Calculations on a tetragonal Ba5AuAg4(110) slab (space group P4/mmm) (8.5 Å thin film) with DFT-HSE06 yield a theoretical electronic band gap of 0.00 eV. Calculations on the (001) surface of Hf2NbC3 (space group I4/mmm) (6.8 Å film) with DFT-PBEsol yield a theoretical electronic band gap of 0.00 eV.